* Ca4Te3S (space group R3m): r2SCAN meta-GGA magnetic moment 0.00 μB per atom
* NaGe3SbTe5 (space group R3m): r²SCAN+rVV10 magnetic moment 0.00 μB per atom
* CeSrSi4 (space group No. 119): r2SCAN meta-GGA (remark: the magnetic order is undecided) magnetic moment 0.00 μB per atom
* Al2TeSe2 (space group Cc): r²SCAN+rVV10 magnetic moment 0.00 μB per atom
* Co2FeSe4 (space group C2/m): r2SCAN meta-GGA magnetic moment 0.00 μB per atom
* CaYZn4 (space group Imm2): r2SCAN meta-GGA magnetic moment 0.00 μB per atom
* melilite-type strontium magnesium disilicate: r2SCAN meta-GGA magnetic moment 0.00 μB per atom
* Rh6Sn3B2Bi2 (space group No. 189): r2SCAN meta-GGA magnetic moment 0.00 μB per atom